Calculations on Ac2SnI2 (R-3m) with r²SCAN+rVV10 yield a m_e* (DOS) of 1.8 mₑ, a N_C (300 K) of 5.8e+19 per cm³, an energy separation to the next conduction band of 1.57 eV, a valence-band hole effective mass of 1.6 mₑ, a valence band DOS mass of 3.8 mₑ and a N_v at 300 K of 1.9e+20 per cm³.
Calculations on lutetium(III) fluoride (P-3m1) with r2SCAN yield a m_e* (DOS) of 0.53 mₑ, a N_C (300 K) of 9.6e+18 per cm³, an energy separation to the next conduction band of 1.10 eV, a valence-band hole effective mass of 2.5 mₑ, a valence band DOS mass of 4.0 mₑ and a N_v at 300 K of 2e+20 per cm³.
Calculations on cesium tetradecahydrononaborate (P-1) with r2SCAN yield a m_e* (DOS) of 5.1 mₑ, a N_C (300 K) of 2.9e+20 per cm³, an energy separation to the next conduction band of 0.00 eV, a valence-band hole effective mass of 11 mₑ, a valence band DOS mass of 11 mₑ and a N_v at 300 K of 8.7e+20 per cm³.
With r2SCAN, we obtain for K2Ca2Si2O7 (P-31m) a m_e* (DOS) of 0.45 mₑ, a N_C (300 K) of 7.5e+18 per cm³, an energy separation to the next conduction band of 1.29 eV, a valence-band hole effective mass of 4.6 mₑ, a valence band DOS mass of 9.9 mₑ and a N_v at 300 K of 7.8e+20 per cm³.
With r2SCAN, we obtain for Ba2Sb2O5 (Pnma) a m_e* (DOS) of 2.7 mₑ, a N_C (300 K) of 1.1e+20 per cm³, an energy separation to the next conduction band of 0.00 eV, a valence-band hole effective mass of 1.7 mₑ, a valence band DOS mass of 4.0 mₑ and a N_v at 300 K of 2e+20 per cm³.
Calculations on Bi2Sn3S6 (C2/m) with r²SCAN+rVV10 yield a m_e* (DOS) of 0.31 mₑ, a N_C (300 K) of 4.4e+18 per cm³, an energy separation to the next conduction band of 0.00 eV, a valence-band hole effective mass of 0.25 mₑ, a valence band DOS mass of 0.22 mₑ and a N_v at 300 K of 2.5e+18 per cm³.
Calculations on C9H8BrIOSe (P2_1) with r²SCAN+rVV10 yield a m_e* (DOS) of 4.4 mₑ, a N_C (300 K) of 2.3e+20 per cm³, an energy separation to the next conduction band of 0.00 eV, a valence-band hole effective mass of 4.1 mₑ, a valence band DOS mass of 3.8 mₑ and a N_v at 300 K of 1.9e+20 per cm³.
With r2SCAN, we obtain for Ba3AgBiO6 (R-3c) a m_e* (DOS) of 0.50 mₑ, a N_C (300 K) of 8.9e+18 per cm³, an energy separation to the next conduction band of 0.66 eV, a valence-band hole effective mass of 3.6 mₑ, a valence band DOS mass of 9.9 mₑ and a N_v at 300 K of 7.8e+20 per cm³.